Simulation summary

Sn3Si5 (P3m1) by PET-OMat-S (machine-learned potential) -> softest optical mode frequency at q = 0 (negative if unstable) 35.05 cm-1
cubic Hg3Sb2 (No. 224) by PET-MAD-S 1.6 (machine-learned potential) -> volume 32 Å³/atom
orthorhombic WMoGeSi3 (No. 38) by r²SCAN -> formation energy -0.3 eV/atom
trigonal GaAlP2 (No. 156) by PET-OMAD-S (machine-learned potential) -> formation energy -0.5 eV/atom